When ThCr2Si2-type BaPd2As2 (same cell size and shape as BaNi2As2) is calculated with DFT (LDA), the density of states at the Fermi level is 0.871 states/eV per atom.

We ran PET-MAD-S 1.6 (machine-learned potential) on PbHgF3 (#161) (remark: without LO-TO splitting) and found that its top optical phonon is 325 cm-1.